Simulation summary

2H-MoTe₂ (P6₃/mmc), point defect Ti_Mo by DD-RSH-CAM => minimum Ti–Te interatomic distance in charge state 0 2.71 Å, off-center displacement of Ti (charge state 0) 0.04 Å, minimum Ti–Te interatomic distance in charge state -1 2.72 Å, off-center displacement of Ti (charge state -1) 0.04 Å
ZnTe (F-43m), Ti on Zn's site by DD-RSH-CAM => minimum Ti–Te interatomic distance in charge state +1 2.68 Å, off-center displacement of Ti (charge state +1) 0.10 Å, minimum Ti–Te interatomic distance in charge state 0 2.72 Å, off-center displacement of Ti (charge state 0) 0.05 Å